We ran DFT-PBEsol on Zr3TaC4 (Pm-3m) and found that its bulk modulus B is 262 GPa.
When CdHg₃S₄ (P4̄3m) is calculated with DFT-PBEsol, the bulk modulus B is 61 GPa.
We ran DFT-PBEsol on CaAl2Si2-type BaCd₂As₂ (P3̄m1) and found that its bulk modulus B is 52 GPa.
When Ag₂AlInTe₄ (I4̄) is calculated with DFT (LDA), the bulk modulus B is 53 GPa.
When antifluorite Li₂Se (+0.5% biaxial strain in the (001) plane) is calculated with DFT-PBEsol, the bulk modulus B is 34 GPa.
When Ga₂AlBN₄ (P4̄2m) (+1.5% biaxial strain in the (001) plane) is calculated with DFT-PBEsol, the bulk modulus B is 213 GPa.
We ran PET-OMAD-S (machine-learned potential) on ZrNi₂Si₂ (Fmmm) and found that its bulk modulus B is 168 GPa.
We ran DFT-PBEsol on YInN2 (P-4m2) and found that its bulk modulus B is 123 GPa.
When RhTe (P6₃/mmc) is calculated with DFT-PBEsol, the bulk modulus B is 145 GPa.
When LiPtIn₂ (Fm3̄m) is calculated with PET-OMAD-S (machine-learned potential), the bulk modulus B is 94 GPa.
We ran MACE-MPA-0 (machine-learned potential) on Al₃Ag (P4/mmm) and found that its bulk modulus B is 88 GPa.
When Al₃BN₂P₂ (P4̄m2) is calculated with MACE-MPA-0+D3(BJ) (machine-learned potential), the bulk modulus B is 134 GPa.